First-principles data

Pbcn HfO2 (001) slab in vacuum (4 cation layers), indexed with a = 4.9 Å, b = 5.7 Å, c = 5.2 Å, no adsorbates by r2SCAN+rVV10 (remark: not checked against measurements) -> surface energy γ (mean of both faces) 2.01 J/m2, excess energy over the monoclinic bulk crystal (space group P21/c) 996.0 meV per cation, polymorph energy of the bulk from which the slab was cut, measured from the monoclinic (P21/c) bulk 120.4 meV per cation, absolute vacuum-level difference between the two surfaces 0.00 eV